We ran PBEsol on the Co1 Cu4 (100) surface in C2/m, No. 12 (slab thickness = 3.7 Å) and found that its near-Fermi-level density of states (DOS, window half-width ≈ 0.2 eV) is 0.861 states/eV per atom, its spin polarization ratio near the Fermi energy is -62.19 % and its maximum atom-resolved spin moment is 1.773 Bohr magnetons. We ran PBEsol on the Ni1 Pt1 Ru2 (110) surface in Pmmm, No. 47 (slab thickness = 4.3 Å) and found that its surface energy σ is 2.22 J/m2. When Al1 In4 P4 Sb1 in I4̄, No. 82 is calculated with SCAN (remark: doubtful: it includes the strain energy of another functional's geometry), the formation energy is -0.37 eV/atom. When RuIrW2O10 in Cm is calculated with revPBE (remark: doubtful: it includes the strain energy of another functional's geometry), the enthalpy of mixing ΔH_mix from the Amm2 end members IrWO₅ and RuWO₅ is -13.42 meV atom⁻¹. We ran PBEsol on O substituting for N (O_N) (site 1 of 3) in C1 Hf2 N3 Nb2 in Pm, No. 6 (biaxially strained by -0.75% in (001) (hexagonal {0001}), doped with 16.7% oxygen) and found that its near-Fermi-level density of states (DOS, window half-width ≈ 0.4 eV) is 0.284 states/eV per atom. We ran PBE on a neutral Y vacancy (V_Y) in Cu3 Te3 Y1 in R3̄, No. 148 (28-atom host supercell) and found that its calculated largest gap near EF is 0.377 eV and its calculated ε(lowest unoccupied) − ε(highest occupied) is 0.000 eV. Measurements on undoped Cu3 Te3 Y1 (trigonal, P-3) find a band gap of 0.72 eV (thermal gap from conductivity). When CuPt-ordered InGaAs2 in R3m is calculated with r2SCAN, the lattice constant a is 4.165 angstrom and the unit-cell edge length c is 20.47 angstrom. We ran PBEsol on the Co4 Hf1 Si4 Zr1 (010) surface in C2/m, No. 12 (slab thickness = 7.4 Å) and found that its surface energy σ is 2.89 J/m2. When the Co1 Ni3 Pd2 (010) surface in Amm2, No. 38 (slab thickness = 3.7 Å) is calculated with PBE, the spin polarization ratio near the Fermi energy is -73.61 % and the maximum atom-resolved spin moment is 2.055 Bohr magnetons. We ran PBEsol on C3 Nb2 Ta2 in R3m, No. 160 and found that its lattice constant a is 3.111 angstrom and its unit-cell edge length c is 30.49 angstrom. When the (010) surface of Fe2Ni in Immm (8.4 Å film) is calculated with PBEsol, the near-Fermi-level density of states (DOS, window half-width ≈ 0.2 eV) is 0.993 states/eV per atom, the spin polarization ratio near the Fermi energy is -59.15 % and the maximum atom-resolved spin moment is 2.810 Bohr magnetons. We ran HSE06@PBE on the N1 Nb1 O1 (110) surface in I4₁md, No. 109 (slab thickness = 9.7 Å) and found that its ionisation energy is 7.03 eV.